{"formula": "3/4-ML Cl-covered GaN(0001) (ML = one Cl per top Ga)", "case": "ligand transfer Cl* + Al(CH3)3 → CH3* + AlCl(CH3)2, which hands CH3 to a top Ga atom (originally bonded to 3 N and 2 Cl), in-plane supercell area: 1.05 nm2", "xc": "RPBE//r²SCAN+rVV10", "remark": "r2SCAN+rVV10 missed its lab check on barriers; the polar slab has an unscreened field; the saddle may be that of another motion", "activation barrier (from the start of the path) [eV]": 1.39, "transition-state energy (relative to the separated reactants) [eV]": 1.62, "reverse barrier (from the adsorbed products) [eV]": 1.13, "overall barrier (largest rise from any state to a later one, desorption included) [eV]": 1.62}
{"formula": "the reaction TiO(CH3CH(CH3)O)2* → Ti(CH3CH(CH3)O)2* + O* on N/Ti-terminated TiN(100)", "xc": "RPBE//rev-vdW-DF2", "remark": "this method puts whole depositions too far uphill", "reaction energy (each species adsorbed separately) [eV]": 1.66}
{"formula": "amorphous In-Zn oxide (In:Zn = 5:1)", "case": "In atom (with a share of the trapped electrons; neighbours O at 2.14, 2.21, 2.22 and 2.32 Å; nearest metal In at 2.85 Å; 2.85 Å from the defect) at interstitial H (charge -1; as a hydroxyl; nearest metals Zn at 2.5 Å, In at 2.6 Å, In at 2.9 Å, In at 2.9 Å and In at 3.0 Å)", "xc": "r2SCAN", "remark": "not checked against measurements; a learned potential made the glass; it may ionize in a larger cell; metals trap two of the electrons, and in HSE06 such forms are almost never as stable as charge +1; without the cell's charged background, about 0.2 eV higher per unit of positive charge; with the core hole its sign may differ", "initial-state In 1s binding-energy shift (relative to its element's mean in the defect-free film) [eV]": 0.52, "initial-state In 1s binding-energy shift (relative to the same atom without the defect) [eV]": 0.25}
{"formula": "monoclinic zirconium oxide", "sg": "P2₁/c", "case": "defect pair of Cl incorporated on the O sublattice and Hf incorporated on the Zr sublattice, charge 0, spin 1/2, on the O site with 3 Zr at a mean 2.09 Å, about C1 symmetry, nucleus: Zr with 7 O at 2.03 to 2.32 Å, 4.02 Å from the atom with the most spin", "xc": "HSE06", "remark": "not checked against measurements", "quadrupole coupling eQVzz/h of ⁹¹Zr [MHz]": -26.9, "field-gradient asymmetry η": 0.69}
{"formula": "amorphous indium-zinc oxide (2:1 In:Zn)", "case": "O atom (bonded to 2 In and 2 Zn; 2.63 Å from the defect) at interstitial H (charge -1; as H on metal; nearest metals In at 2.0 Å, In at 2.1 Å, In at 2.8 Å, In at 3.0 Å and Zn at 3.0 Å)", "xc": "r2SCAN", "remark": "not checked against measurements; a learned potential made the glass; usually not the lowest form at this charge; includes a lasting rearrangement of the glass; without the cell's charged background, about 0.2 eV higher per unit of positive charge; with the core hole its sign may differ", "initial-state O 1s binding-energy shift (relative to its element's mean in the defect-free film) [eV]": 0.19, "initial-state O 1s binding-energy shift (relative to the same atom without the defect) [eV]": 0.07}
{"formula": "pristine (10-10) face of AlN", "case": "ordered monolayer of the carboxylic acid C5H10O2 (R-COOH → RCOO* + H*, R = butyl, H* on a surface anion)", "xc": "r²SCAN+rVV10 on rev-vdW-DF2 geometries", "remark": "this kind of calculation missed its lab check", "packing density with the lowest energy per molecule (out of 2.59, 3.24 and 4.32) [molecules/nm²]": 3.24}
{"formula": "amorphous gallium-zinc oxide (2:1 Ga:Zn)", "case": "Zn atom (bonded to 4 O; 3.39 Å from the defect) at an O vacancy holding two H (charge +2; as one H on metal and a hydroxyl; the missing O was bonded to 2 Ga and 1 Zn; nearest metals Zn at 1.7 Å, Ga at 1.8 Å, Ga at 3.1 Å, Ga at 3.3 Å and Ga at 3.3 Å)", "xc": "r2SCAN", "remark": "such values missed their lab check; a learned potential made the glass; includes a lasting rearrangement of the glass", "quadrupole coupling C_Q of ⁶⁷Zn [MHz]": 27.9, "field-gradient asymmetry η": 0.63}
{"formula": "H-terminated Si(110)", "case": "reaction GeH3SiH3(g) + H* → GeH3* + SiH4(g) (exchange with a surface group; the molecule's Ge atom gives one of its own H atoms to the leaving group, and takes the surface's) at a surface Si atom, computational cell spanning 1.25 nm^2", "xc": "HSE06-D3(BJ)//r²SCAN+rVV10 with a ωB97M-V cluster correction", "remark": "not checked against measurements; the saddle covers only part of the step", "activation barrier (from the adsorbed state) [eV]": 1.54, "transition-state energy (relative to the separated reactants) [eV]": 1.23, "reverse barrier (from the adsorbed products) [eV]": 1.74, "overall barrier (largest rise from any state to a later one, desorption included) [eV]": 1.54}
{"formula": "O/Mo(110) (2×1), 0.5 ML in threefold hollow sites", "case": "band of the symmetric Mo-O stretch of O bonded to three Mo (8 modes per cell), slab model with a cell area of 1.1 nm²", "xc": "r²SCAN+rVV10", "remark": "such values missed their lab check in r2SCAN+rVV10", "harmonic wavenumber (intensity-weighted mean) [cm-1]": 600}
{"formula": "amorphous In-Ga oxide (In:Ga = 2:1)", "case": "O atom (bonded to 3 In; 2.79 Å from the defect) at interstitial H (charge +1; as a hydroxyl; nearest metals In at 2.6 Å, In at 2.8 Å, In at 2.8 Å, Ga at 3.3 Å and In at 3.6 Å)", "xc": "HSE06 on r²SCAN geometries", "remark": "such values missed their lab check; a learned potential made the glass", "quadrupole coupling C_Q of ¹⁷O [MHz]": 4.98}
{"formula": "PbF₂(s)", "sg": "Fm-3m", "case": "etch reaction PbF2(s) + HCl(g) → PbFCl(g) + HF(g)", "xc": "rev-vdW-DF2//r²SCAN+rVV10", "remark": "only r2SCAN+rVV10 has a lab check's verdict", "overall reaction energy per atom removed [eV]": 1.92}
{"formula": "α-cristobalite SiO₂(101) with 4.9 Q³ silanols/nm²", "case": "C atom (in C8H19MoN2S; bonded to 3 H and C; one of 6 alike) of the adsorbed product of the step O-Mo(NtBu)2(NMe2)* + H2S → O-Mo(NtBu)2(SH)* + HNMe2 (earlier: Mo(NtBu)2(NMe2)2 binds at O-H and loses NMe2 as HNMe2), surface coverage 0.61 nm⁻²", "xc": "r²SCAN ΔSCF on r²SCAN+rVV10 geometries", "remark": "its lab check passed, but had no case like this; the product may have lower forms", "core-level C 1s binding energy (from the vacuum level of the adsorbate-free surface, calibrated to one measured line) [eV]": 290.03}
{"formula": "dissociation of adsorbed AlCl₃F into AlCl₃* and F* on Al-terminated ZrAl₃(110) (D0₂₃ structure)", "xc": "RPBE//rev-vdW-DF2", "activation barrier from the adsorbed reactant [eV]": 0.09}
{"formula": "amorphous gallium-zinc oxide (1:2 Ga:Zn)", "case": "O atom (of a hydroxyl; neighbours Ga at 1.88 Å (which has 4 O), Zn at 1.98 Å (4 O); H at 1.037 Å; 1.04 Å from the defect) at interstitial H (charge +1; as a hydroxyl; nearest metals Ga at 2.3 Å, Zn at 2.4 Å, Ga at 2.4 Å, Ga at 2.6 Å and Zn at 2.7 Å)", "xc": "LAK on r²SCAN geometries", "remark": "such values missed their lab check; a learned potential made the glass", "quadrupole coupling C_Q of ¹⁷O [MHz]": 5.17, "field-gradient asymmetry η": 0.17}
{"formula": "amorphous indium-gallium oxide (1:5 In:Ga)", "case": "O atom (bonded to 3 Ga; to 1 In and 3 Ga without the defect; 3.93 Å from the defect) at an O vacancy (charge +2; the missing O was bonded to 1 In and 2 Ga; nearest metals Ga at 2.5 Å, In at 2.7 Å, In at 3.4 Å, Ga at 3.6 Å and Ga at 3.7 Å)", "xc": "r2SCAN", "remark": "not checked against measurements; a learned potential made the glass; includes a lasting rearrangement of the glass; without the cell's charged background, about 0.2 eV higher per unit of positive charge; with the core hole its sign may differ", "initial-state O 1s binding-energy shift (relative to its element's mean in the defect-free film) [eV]": -0.02, "initial-state O 1s binding-energy shift (relative to the same atom without the defect) [eV]": -0.36}
{"formula": "adsorbate-free Al(111)", "case": "surface Al atom (bonded to 6 Al, and to F of the adsorbate; 0.3 Å above the adsorbate-free surface's top heavy atom) beside reacted SF6 (split into F3S (with no bond to the surface) and 3 × F (on Al)), surface coverage 0.91 nm⁻²", "xc": "r²SCAN ΔSCF on r²SCAN+rVV10 geometries", "remark": "its lab check passed, but had no case like this; other products may be lower", "core-level Al 2p3/2 binding energy (from the Fermi level, calibrated to one measured line) [eV]": 72.90, "core-level Al 2p3/2 binding-energy shift (relative to the substrate's own line) [eV]": 0.25, "initial-state part of the Al 2p3/2 shift (relative to the substrate's own line) [eV]": -0.02, "final-state (screening) part of the Al 2p3/2 shift (relative to the substrate's own line) [eV]": 0.27}
{"formula": "HfSiO4", "sg": "I41/amd", "case": "F on O's site next to Ti on Hf's site, in its lowest form at each charge", "xc": "r2SCAN", "remark": "the supercell may bias an open shell's anisotropy; not checked against measurements", "lowest principal value of the elastic dipole (positive if it expands the crystal) (charge 0) [eV]": -5.1, "middle principal value of the elastic dipole (positive if it expands the crystal) (charge 0) [eV]": -0.9, "highest principal value of the elastic dipole (positive if it expands the crystal) (charge 0) [eV]": 2.9}
{"formula": "InGaZnO₄ in a low-density amorphous state at 5.24 g/cm³", "case": "Zn atom (bonded to 3 O; to 4 O without the defect; 3.61 Å from the defect) at interstitial H (charge -1; as a hydroxyl; nearest metals Zn at 2.6 Å, In at 2.7 Å, Ga at 3.4 Å, Ga at 3.5 Å and Zn at 3.6 Å)", "xc": "r2SCAN", "remark": "such values missed their lab check; a learned potential made the glass; metals trap two of the electrons, and in HSE06 such forms are almost never as stable as charge +1; includes a lasting rearrangement of the glass", "quadrupole coupling C_Q of ⁶⁷Zn [MHz]": 53.0, "field-gradient asymmetry η": 0.19}
{"formula": "amorphous In-Ga-Zn oxide (In:Ga:Zn = 1:3:2)", "case": "Ga atom (neighbours O at 1.81, 1.82 and 1.86 Å; H at 1.67 Å; nearest metal Zn at 2.85 Å; 1.67 Å from the defect) at an O vacancy holding one H (charge +1; as H on metal; the missing O was bonded to 2 Ga and 1 Zn; nearest metals Ga at 1.8 Å, Ga at 1.9 Å, Zn at 2.2 Å, Ga at 2.9 Å and Zn at 3.4 Å)", "xc": "r²SCAN ΔSCF", "remark": "not checked against measurements; a learned potential made the glass; without the cell's charged background, about 0.2 eV higher per unit of positive charge", "core-level Ga 2p binding-energy shift (relative to its element's mean in the defect-free film) [eV]": 0.59}
{"formula": "gas-phase oxidative addition Ru(PhEt) + CH4 → RuH(PhEt)(CH3)", "case": "PhEt: ethylbenzene", "xc": "ωB97X-D3(BJ)", "C-H distance (reacting bond in the second reactant) [Å]": 1.10, "C-H Mayer bond order (reacting bond in the second reactant)": 1.00, "Hirshfeld charge on the C in the second reactant [e]": -0.17}
{"formula": "Al₂O₃ (amorphous, 7.2 surface OH per nm²)", "case": "Mo atom (bonded to 5 Cl, and to O of the surface) of intact adsorbed MoCl5, surface coverage 0.90 nm⁻²", "xc": "r²SCAN ΔSCF on r²SCAN+rVV10 geometries", "remark": "not checked against measurements; one small patch, and a learned potential made the glass; the surface is metastable, as it has a lower form; less sure, as electrons probably drifted into a level that the hole pulls down; about the mean of a spin-split line; less sure for a transition metal in a compound", "core-level Mo 3d5/2 binding-energy shift (relative to Mo bonded to 6 C in gaseous hexacarbonylmolybdenum) [eV]": 2.34, "final-state (screening) part of the Mo 3d5/2 shift (relative to Mo bonded to 6 C in gaseous hexacarbonylmolybdenum) [eV]": -1.18}
{"formula": "reactant complex of the gas-phase protolysis Co(Me-amd)2 + HCl → Co(Me-amd)Cl + HMe-amd", "case": "quartet; HMe-amd: N,N'-dimethylacetamidine, Me-amd: N,N'-dimethylacetamidinate", "xc": "ωB97M-V//ωB97X-D3(BJ)", "remark": "not checked against measurements", "enthalpy at 298 K relative to the separated reactants [kJ/mol]": -34.6}
{"formula": "bare Rh(111) substrate", "case": "ordered monolayer of the phosphonic acid C18H39O3P (R-PO(OH)2 → RPO3* + H2, R = octadecyl), 4.6 molecules/nm², 2 per cell", "xc": "rev-vdW-DF2", "remark": "this kind of calculation missed its lab check; such changes were mostly too negative", "change in work function on coating [eV]": -1.14}
{"formula": "short-circuited Cr(001)/wurtzite AlN(0001)/Cr(001) capacitor", "case": "8 cation layers, mismatch taken up by straining the bcc Cr, abrupt interfaces, no domain walls", "xc": "RPBE on r²SCAN+rVV10 geometries", "remark": "not checked against measurements; sensitive to spin", "out-of-plane electric field in the film (negative if it opposes the polarization) [MV/cm]": 0.2}
{"formula": "gas-phase ligand exchange via proton transfer SnCl₄ + HN(CH₃)₂ → Sn(N(CH₃)₂)Cl₃ + HCl", "xc": "transition-state theory with Eckart tunneling on PBE0-D3(BJ)//ωB97X-D3(BJ)", "remark": "the same calculation in ωB97M-V missed its lab check on rates", "log10 of the rate constant in cm³ molecule⁻¹ s⁻¹ (100 °C, high-pressure limit)": -18.9, "log10 of the rate constant in cm³ molecule⁻¹ s⁻¹ (200 °C, high-pressure limit)": -17.7, "log10 of the rate constant in cm³ molecule⁻¹ s⁻¹ (300 °C, high-pressure limit)": -17.1, "log10 of the rate constant in cm³ molecule⁻¹ s⁻¹ (400 °C, high-pressure limit)": -16.7}
{"formula": "zinc-blende ZnS", "sg": "F-43m", "case": "As incorporated on the Zn sublattice", "xc": "r²SCAN with HSE06 band edges", "lowest stable charge [e]": -1}
{"formula": "N in-diffusion at Ru(10-15) (stepped surface)", "case": "weakest-bound atom of a 9.9 atoms/nm² N adlayer (10 per supercell), from its preferred adsorption site to its preferred subsurface site in the top 2.15 Å, others still adsorbed", "xc": "BEEF-vdW on rescaled rev-vdW-DF2 geometries", "remark": "not checked against measurements; metastable, as a structure with two adatoms bonded lies lower; the saddle leads to a state with another adatom moved", "overall barrier (without zero-point energy) [eV]": 1.51}
{"formula": "H-precovered InN(000-1)", "case": "reaction In(CH3)3(g) + H* → In(CH3)2* + CH4(g) (exchange with a surface group; the molecule's C atom bonds to the surface group's H atom, and the rest of the molecule stays on the surface) at a surface N atom, H coverage of 3/4 monolayer, surface supercell of 1.30 nm²", "xc": "RPBE//r²SCAN+rVV10", "remark": "not checked against measurements", "activation barrier (from the adsorbed state) [eV]": 1.28, "transition-state energy (relative to the separated reactants) [eV]": 0.78, "reverse barrier (from the adsorbed products) [eV]": 0.84}
{"formula": "MgO", "sg": "Fm-3m", "case": "N on O's site next to a vacancy of O, charge +2, spin 1/2, about C2 symmetry, nucleus: Mg with 5 O at 2.08 to 2.13 Å and 1 N at 2.22 Å, 2.22 Å from the atom with the most spin, mean of 2 alike", "xc": "DD-PBE0 on HSE06 geometries", "remark": "the sign means little, as η is near 1", "quadrupole coupling eQVzz/h of ²⁵Mg [MHz]": 1.35}
{"formula": "reactant complex of the gas-phase oxidative addition Rh(C2H4)Cp + HBr → RhH(C2H4)CpBr", "case": "singlet spin state", "xc": "PW6B95-D3(BJ)//ωB97X-D3(BJ)", "remark": "not checked against measurements", "enthalpy at 298 K relative to the separated reactants [kJ/mol]": -53.2}
{"formula": "an O vacancy near the interface of SiO2 on Si(001) (model 3)", "case": "0.9 Å into the Si from interface 1, total charge 0, reaction: Si-Si + H2 → Si-H + H-Si", "xc": "HSE06", "remark": "one path at one site in one model; not checked against measurements", "energy of the initial state relative to the neutral site alone and H2 in the gas [eV]": 0.18, "energy of the transition state relative to the neutral site alone and H2 in the gas [eV]": 1.65, "energy of the final state relative to the neutral site alone and H2 in the gas [eV]": -0.42}
{"formula": "the gas-phase ion-pair formation e⁻ + AlMe(dmae) → Al(dmae)⁺ + CH3⁻ + e⁻", "case": "dmae: 2-dimethylaminoethoxo", "xc": "CCSD(T)//ωB97X-D3(BJ)", "remark": "not checked against measurements", "thermochemical threshold energy at 0 K [eV]": 8.55}